crystal	case	functional	remark	log10 of the uptake rate ratio of W(110) to Si3N4 at 150 °C	log10 of the uptake rate ratio of W(110) to Si3N4 at 250 °C	log10 of the uptake rate ratio of W(110) to Si3N4 at 350 °C
clean W(110) vs. a-Si3N4 bearing 4.3 NH2/nm² and 4.3 NH/nm²	initial uptake of dichlorobis(cyclopentadienyl)hafnium with no inhibitor, precursor at 10 Pa	transition-state theory on optB88-vdW//r2SCAN+rVV10 (no better than guessing on published processes)	r2SCAN+rVV10 missed its lab check on sticking probabilities; first steps on ideal surfaces, not a film's selectivity; one patch of a glass that a learned potential made; the reference surface relaxed to a lower form; the slab has a lower form; this approach missed its lab check on selectivity; uptake on W(110) may be too high	6.1	5.6	5.6